formula; symmetry; theory; result
Ga₃ZnCu; #2; DFT-r2SCAN; "ε2^inter(0.5 eV) 35; ε2^inter(0.75 eV) 16; ε2^inter(1 eV) 11; ε2^inter(1.25 eV) 11; ε2^inter(1.5 eV) 10; ε2^inter(2 eV) 15"
GaAg₃Sr₄; #25; DFT-r2SCAN; "ε2^inter(0.5 eV) 82; ε2^inter(0.75 eV) 44; ε2^inter(1 eV) 26; ε2^inter(1.25 eV) 19; ε2^inter(1.5 eV) 14; ε2^inter(2 eV) 9.0"
Zr3MoAl8; R3m; DFT-r2SCAN; "ε2^inter(3 eV) 19; ε2^inter(5 eV) 12"
CrTeSe; #156; r2SCAN+rVV10; "ε2^inter(0.5 eV) 17; ε2^inter(0.75 eV) 12; ε2^inter(1 eV) 10; ε2^inter(1.25 eV) 14; ε2^inter(1.5 eV) 10; ε2^inter(2 eV) 6.3"
OsCe₂N₃; #71; DFT-r2SCAN; "ε2^inter(0.5 eV) 37; ε2^inter(0.75 eV) 18; ε2^inter(1 eV) 19; ε2^inter(1.25 eV) 27; ε2^inter(1.5 eV) 31; ε2^inter(2 eV) 12"
Ru₂MgLaGe₂; #99; DFT-r2SCAN; "ε2^inter(3 eV) 11; ε2^inter(5 eV) 11"
Y6Pd5Zn; Cmmm; DFT-r2SCAN; "ε2^inter(0.5 eV) 59; ε2^inter(0.75 eV) 21; ε2^inter(1 eV) 13; ε2^inter(1.25 eV) 11; ε2^inter(1.5 eV) 9.3; ε2^inter(2 eV) 7.9"
AlCe₅; #191; DFT-r2SCAN; "ε2^inter(3 eV) 17; ε2^inter(5 eV) 7.3"
CuIr₃Y₂; #166; DFT-r2SCAN; "ε2^inter(3 eV) 14; ε2^inter(5 eV) 7.2"
PtRhBa; #74; DFT-r2SCAN; "ε2^inter(0.5 eV) 35; ε2^inter(0.75 eV) 41; ε2^inter(1 eV) 33; ε2^inter(1.25 eV) 28; ε2^inter(1.5 eV) 25; ε2^inter(2 eV) 19"
SnRh; #191; DFT-r2SCAN; "ε2^inter(3 eV) 11; ε2^inter(5 eV) 8.6"
Ga₁₁RhSr; #12; DFT-r2SCAN; "ε2^inter(0.5 eV) 136; ε2^inter(0.75 eV) 100; ε2^inter(1 eV) 70; ε2^inter(1.25 eV) 58; ε2^inter(1.5 eV) 46; ε2^inter(2 eV) 30"
InZn₅Sr₂; #63; DFT-r2SCAN; "ε2^inter(3 eV) 9.5; ε2^inter(5 eV) 3.6"
ordered TiNiCuGa₀.₅Al₀.₅; #115; DFT-r2SCAN; "ε2^inter(0.5 eV) 10; ε2^inter(0.75 eV) 41; ε2^inter(1 eV) 46; ε2^inter(1.25 eV) 31; ε2^inter(1.5 eV) 20; ε2^inter(2 eV) 13"
ZnIr₄Zr₂Sc; #166; DFT-r2SCAN; "ε2^inter(0.5 eV) 55; ε2^inter(0.75 eV) 32; ε2^inter(1 eV) 33; ε2^inter(1.25 eV) 36; ε2^inter(1.5 eV) 21; ε2^inter(2 eV) 15"
AlPdCa₂; #160; r2SCAN+rVV10; "ε2^inter(3 eV) 2.3; ε2^inter(5 eV) 3.8"
In₄As₃S; #121; r2SCAN+rVV10; "ε2^inter(0.5 eV) 11; ε2^inter(0.75 eV) 2.5; ε2^inter(1 eV) 1.2; ε2^inter(1.25 eV) 0.78; ε2^inter(1.5 eV) 0.38; ε2^inter(2 eV) 0.35"
Zn₅Rh₆Hf; #65; DFT-r2SCAN; "ε2^inter(3 eV) 14; ε2^inter(5 eV) 8.5"
TaZr₃Mg₂N₆; #12; DFT-r2SCAN; "ε2^inter(0.5 eV) 18; ε2^inter(0.75 eV) 4.4; ε2^inter(1 eV) 3.8; ε2^inter(1.25 eV) 8.4; ε2^inter(1.5 eV) 13; ε2^inter(2 eV) 4.3"
In₆IrCa; #123; DFT-r2SCAN; "ε2^inter(3 eV) 14; ε2^inter(5 eV) 5.5"
Al₃Sr; #59; DFT-r2SCAN; "ε2^inter(3 eV) 17; ε2^inter(5 eV) 3.3"
Cs3Ag2SrBr9; P-3m1; r2SCAN+rVV10; "ε2^inter(0.5 eV) 21; ε2^inter(0.75 eV) 11; ε2^inter(1 eV) 4.9; ε2^inter(1.25 eV) 1.4; ε2^inter(1.5 eV) 1.5; ε2^inter(2 eV) 2.5"
In₂Ni₂Mg; #59; DFT-r2SCAN; "ε2^inter(3 eV) 14; ε2^inter(5 eV) 6.6"
Al₅CrSc; #123; DFT-r2SCAN; "ε2^inter(3 eV) 14; ε2^inter(5 eV) 9.8"